We ran HSE03 on the (010) surface of HfGeN2O (space group Cc) (6.2 Å film) (remark: doubtful: the cells may differ in a second way, such as a distortion that only some of them made, so their differences needn't come from the stated change) and found that its ionization potential is 6.15 eV. When Si substituting for P in SrTiP2O8 (space group C2/c) (1 in 8) is calculated with DFT-HSE06, the lattice constant a is 16.61 Å, the lattice constant b is 5.206 Å, the lattice constant c is 8.265 Å, the mean distance from the doped site to its 4 nearest neighbours is 1.624 Å and the change in volume per atom is 0.458 %. When LaZn5Ga2 (space group Immm) is calculated with DFT-r2SCAN, the theoretical band gap is 0.00 eV. We ran DFT-PBEsol on Al5P3AsSb (space group R3m, rhombohedral) and found that its elastic constant C44 is 34.11 GPa, its Poisson's ratio (Hill average) is 0.274, its Vickers hardness (empirical estimate) is 5.988 GPa, its longitudinal speed of sound in a polycrystal is 6.379 km/s, its transverse speed of sound in a polycrystal is 3.558 km/s and its elastic Debye temperature is 417.8 K. We ran vdW-DF-cx on the (010) surface of La2PdCu (space group Amm2) (5.9 Å film) and found that its work function is 2.55 eV. We ran rVV10 on TiVPtSe6 (space group Cm) and found that its magnetic moment is 0.11 μB/atom. When BaCoTe2O8 (space group C2/m) is calculated with r²SCAN+rVV10 (remark: doubtful), the hole mass (harmonic mean over directions) is 2.982 m_e. We ran DFT-PBEsol on a (001) slab of AgInBi intermetallic (space group Immm, orthorhombic) (17.6 Å thick film) and found that its work function is 4.31 eV. When a lead-on-gallium substitution (PbGa) in Heusler Co2MnGa (space group Fm-3m, cubic) (substitution level 1/8) is calculated with DFT-r2SCAN, the lattice constant a is 5.731 Å, the mean distance from the doped site to its 8 nearest neighbours is 2.573 Å and the change in volume per atom is 2.869 %. When the (110) surface of AgCd (space group Pm-3m) (7.0 Å film) is calculated with DFT-r2SCAN (remark: doubtful), the density of states within about 0.2 eV of the Fermi level is 0.352 states/eV per atom. We ran rev-vdW-DF2 on CaAgTeI (space group C2/m, monoclinic) and found that its hole mass (harmonic mean over directions) is 0.502 m_e. When La2SbSe (space group R-3m, rhombohedral) is calculated with SevenNet-0 (machine-learned potential), the volume is 31.8 Å³/atom. When a neutral oxygen vacancy (VO) in Cs5AgO2Te (space group P4/mmm, tetragonal) (cell size N_atoms = 36) is calculated with DFT-HSE06, the theoretical widest gap near the Fermi level is 1.145 eV and the theoretical gap between filled and empty levels is 1.091 eV. We ran r²SCAN+rVV10 on a nanosheet of iron gallium sulfide (Fe2Ga2S5) (space group P-3m1, trigonal) (2-layer stack) (remark: not the ground state) and found that its mean distance to the nearest neighbour is 2.321 Å, its height between the outermost atoms is 26.94 Å and its mean spacing of the layers is 15.06 Å. When RbK2LaBr6 (space group R3) is calculated with DFT-HSE06, the theoretical widest gap near the Fermi level is 5.887 eV and the theoretical gap between filled and empty levels is 5.887 eV. When Zn substituting for Ti in Ti2C (space group I41/amd) (1 in 16) is calculated with WC, the density of states within about 0.4 eV of the Fermi level is 0.603 states/eV per atom. We ran DFT-HSE06 on a (10-10) slab of iron cobalt silicide (FeCoSi) (space group P-62m, hexagonal) (5.1 Å thick film) and found that its density of states within about 0.2 eV of the Fermi level is 0.316 states/eV per atom, its spin polarisation near the Fermi level is -6.39 % and its largest spin moment on one atom is 3.037 μB. When a neutral Co vacancy in Hf2Co2Pt2ZnAl (space group P-4m2) (32-atom cell) is calculated with DFT-PBEsol, the mean outward shift of the defect site's first shell of neighbours is -0.002 Å and the largest shift of a host atom is 0.054 Å. When a (100) slab of CaMg5Ga2 intermetallic (space group Immm, orthorhombic) (10.1 Å thick film) is calculated with r²SCAN+SOC, the theoretical band gap is 0.00 eV. When Sn2Si6C7Ge (space group Cm, monoclinic) is calculated with DFT-r2SCAN, the density of states within about 0.4 eV of the Fermi level is 0.060 states/eV per atom. We ran DFT-PBEsol on RbAlPH (space group P63mc, hexagonal) and found that its bulk modulus is 41 GPa. We ran DFT-HSE06 on a (010) slab of Fe2PtNi4 intermetallic (space group Cm, monoclinic) (6.4 Å thick film) and found that its magnetic moment is 1.47 μB/atom. We ran DFT-HSE06 on a film, in (110) orientation, of Ta4WMo intermetallic (~9 Å thick) and found that its work function is 4.86 eV. We ran r²SCAN+rVV10 on SrY2Ni4Ga2 intermetallic (space group C2/m, monoclinic) and found that its formation energy is -0.47 eV/atom. We ran PET-OMat-S (machine-learned potential) on neutral titanium on the tungsten site (TiW) in TiW2 intermetallic (space group Fd-3m, cubic) (Ti-rich environment, 24 atoms per supercell) and found that its formation energy is 0.15 eV. When A15 Ta3Au is calculated with SCAN, the density of states within about 0.4 eV of the Fermi level is 1.057 states/eV per atom. We ran DFT-HSE06 on ε-FeSi-type nickel monosilicide and found that its density of states within about 0.2 eV of the Fermi level is 0.227 states/eV per atom. When a scandium-on-iridium substitution (ScIr) in D019 WIr3 (substitution level 1/18) is calculated with DFT-r2SCAN, the density of states within about 0.4 eV of the Fermi level is 0.581 states/eV per atom. When a neutral S vacancy (site 1 of 3) in BeLa3CrS7 (space group P63) (24-atom cell, from the pure elements) is calculated with DFT-r2SCAN (remark: not the ground state), the formation energy is 3.76 eV. When the (110) surface of BaSrPt (space group F-43m) (10.5 Å film) is calculated with DFT-r2SCAN, the surface energy is 0.49 J/m2. When Be2Si2AsP3 (space group C2) is calculated with DFT-HSE06, the volume is 17.1 Å³/atom. When a (010) slab of Sc2Ni2Zn intermetallic (space group Immm, orthorhombic) (10.2 Å thick film) is calculated with DFT-HSE06, the theoretical band gap is 0.00 eV.